crystal & symmetry & system & method & remark & result \\
\hline
gas-phase reaction AlMe2(OiPr) + HF → AlMe2F + iPrOH & - & - & transition-state theory on r2SCAN-D4//PBE0-D3(BJ) & not checked against measurements; the reactants first form a complex; the barrier from the reactants' complex may be much higher & log10 of the pseudo-first-order rate constant in s⁻¹ at 100 Pa of co-reactant and 300 °C 6.6; log10 of the pseudo-first-order rate constant in s⁻¹ at 100 Pa of co-reactant and 400 °C 6.0 \\
an extra In atom in amorphous Ta2O5 & - & charge +3, mean over cells' lowest sites & r2SCAN & this method missed its lab check; a learned potential made the glass & distance between In and the closest atom 2.06 Å \\
β-Si3N4(0001) with 6.0 NH2 and 6.0 NH per nm² & - & reaction N-H* + Ta(NMe2)5 → N-Ta(NMe2)4* + HNMe2 (first ligand exchange), 1.50 nm² cell & transition-state theory on HSE06-D3(BJ)//r2SCAN+rVV10 & r2SCAN+rVV10 missed its lab check on barriers & log10 of the surface reaction rate constant in s⁻¹, starting from the adsorbed state, at 100 °C -8.0; log10 of the surface reaction rate constant in s⁻¹, starting from the adsorbed state, at 200 °C -3.7; log10 of the surface reaction rate constant in s⁻¹, starting from the adsorbed state, at 300 °C -0.8; log10 of the surface reaction rate constant in s⁻¹, starting from the adsorbed state, at 400 °C 1.1 \\
tantalum mononitride & No. 189 & migration of the H interstitial, at the highest-energy transition state for diffusion along [001], H coordinated by 1 N & r2SCAN & - & lower vibrational energy ħω of H perpendicular to the migration path (host atoms fixed) 116 meV; higher H vibrational frequency ħω normal to the jump path in a rigid host lattice 309 meV \\
gas-phase electron-impact dissociative ionization e + CHFClI → CHFI⁺ + Cl + 2e & - & - & ωB97M-V//ωB97X-D3(BJ) & - & thermochemical onset at 0 K 11.52 eV \\
amorphous HfO2 with 6.7 OH per nm² & - & (cyclopentadienyl)tris(dimethylamido)hafnium adsorbed on a full inhibitor layer of acetic acid (bound by AcOH + OH* → C2H3O2* + H2O; 6.7 per nm²), less one molecule per cell,, 1.19 nm² cell & transition-state theory on HSE06-D3(BJ)//r2SCAN+rVV10 & not checked against measurements; a better pose may have been missed; one patch of a glass that a learned potential made; with estimated vibrations & Arrhenius desorption activation energy of the intact molecule at 250 °C 0.71 eV; log10[k$_{des}$,mol (s⁻¹)] at 150 °C 10.7; log10[k$_{des}$,mol (s⁻¹)] at 250 °C 12.3 \\
wurtzite-structure AlN with 4.17% of its cation sites occupied by Sb & - & single-domain, fully relaxed Al$_{46}$Sb$_{2}$N$_{48}$ supercell, one special quasi-random structure & r2SCAN & not checked against measurements & piezoelectric tensor component e$_{33}$ 1.02 C m⁻²; piezoelectric tensor component e$_{31}$ -0.47 C m⁻²; piezoelectric tensor component e$_{15}$ -0.17 C m⁻²; e31,f piezoelectric coefficient of a substrate-clamped film -0.76 C m⁻² \\
surface reaction Co(CH$_{2}$CHCH$_{2}$)(CO)$_{3}$(ads) → Co(CH$_{2}$CHCH)(CO)$_{3}$(ads) + H(ads) on Co/Si-terminated CoSi(100) with 14.1 Si adatoms per nm² & - & periodic surface cell of 1.56 square nanometres & harmonic transition-state theory on optB88-vdW//rev-vdW-DF2 & the same calculation in rev-vdW-DF2 missed its lab check on clean surfaces' barriers; the surface itself rearranges; an adsorbed state may be short-lived; may be too fast, as any rise to the separated fragments isn't counted & lg(k$_{rev}$/s⁻¹) at 300 °C, site-normalised, unit coverages 0.2 \\
non-crystalline Ga-Zn oxide of metal composition Ga:Zn = 5:1 & - & Ga atom (bonded to 4 O; to 5 O without the defect; 2.32 Å from the defect) at an O vacancy holding two H (charge +2; as one H on metal and a hydroxyl; the missing O was bonded to 2 Ga and 2 Zn; nearest metals Ga at 1.8 Å, Zn at 2.2 Å, Ga at 2.3 Å, Zn at 2.5 Å and Ga at 3.2 Å) & HSE06 on r2SCAN geometries & such values missed their lab check; a learned potential made the glass & gallium-71 quadrupolar coupling C_Q 27.3 MHz \\
bare molybdenum(110) & - & reaction Mo(C6H6)2 → C12H11Mo* + H* (by C-H scission) at a full inhibitor layer of acetylacetone (enol) (bound by Hacac → C5H7O2* + ½ H2; 3.3 per nm²), 1.54 nm² supercell, gas pressure 10 Pa & transition-state theory on r2SCAN+rVV10 & not checked against measurements; a spectator ligand has slipped on or left its metal; a structure isn't fully relaxed; assumes that the H is carried off; with estimated vibrations & log₁₀ of the net reaction rate per surface site (s⁻¹) at 150 °C, side reactions ignored -29.9; log₁₀ of the net reaction rate per surface site (s⁻¹) at 250 °C, side reactions ignored -24.4; log₁₀ of the net reaction rate per surface site (s⁻¹) at 350 °C, side reactions ignored -20.5 \\
silicon & No. 227 & ordered substitutional alloy with As occupying 1/16 of the Si sites, Si$_{15}$As (F$\bar{4}$3m), uncharged cell, stretched in the [111] direction with all other strains free to relax & RPBE & not checked against measurements; earlier instabilities weren't tested & theoretical tensile strength, taken at the first true-stress peak 14.9 GPa; engineering strain corresponding to the ideal tensile strength 17.5 %; ideal tensile strength change (σ$_{alloy}$ − σ$_{host}$)/σ$_{host}$ -18.7 % \\
tantalum phosphide & No. 109 & free-standing (100) slab, 0.66 nm thick,, 4-layer slab at 300 K, current in the [001] direction & r2SCAN & not checked against measurements & ballistic conductance per unit width for a Fermi level shift of -0.2 eV 1.60 G₀/nm; ballistic conductance per unit width for a Fermi level shift of -0.1 eV 1.23 G₀/nm; ballistic conductance per unit width for a Fermi level shift of +0.1 eV 2.13 G₀/nm; ballistic conductance per unit width for a Fermi level shift of +0.2 eV 2.77 G₀/nm \\
a single Cu adatom at an A step (with a square microfacet), with Si in every second site of its edge, of Cu(111) & - & - & transition-state theory on RPBE with r2SCAN+rVV10's prefactor & the same calculation in r2SCAN+rVV10 missed its lab check on barriers; the added element's arrangement is assumed; the prefactor is assumed, and may be tenfold off & exchange rate per path for step descent at 25 °C 2.5e+09 s⁻¹; exchange rate per path for step descent at 100 °C 9.5e+09 s⁻¹; exchange rate per path for step descent at 250 °C 4.4e+10 s⁻¹ \\
gas-phase reaction ReO3(OiPr) → ReO3H + Me2CO & - & - & transition-state theory on ωB97M-V//PBE0-D3(BJ) & not checked against measurements & log10 k∞ (s⁻¹) at 200 °C -10.8; log10 k∞ (s⁻¹) at 300 °C -6.6; log10 k∞ (s⁻¹) at 400 °C -3.7 \\
amorphous InGaZnO4 of low density (4.75 g/cm³) & - & O atom (bonded to 1 In, 1 Ga and 1 Zn at 1.84 to 2.12 Å), defect-free, quenched sample 4 & r2SCAN with semicore states & such values missed their lab check; a learned potential made the glass & C_Q(¹⁷O) 4.38 MHz \\
Al(CH3CH(CH2)CH3)2Cp adsorbed on Al-terminated RuAl(100) & - & - & rev-vdW-DF2 & - & shortest bond from adsorbate Al to surface Al 2.51 Å; minimum adsorbate–surface Al–Ru distance 2.79 Å; minimum adsorbate–surface C–Al distance 2.10 Å; max. Al-C bond length (adsorbate) 2.35 Å; d$_{max}$(C-C) within the adsorbate 1.58 Å \\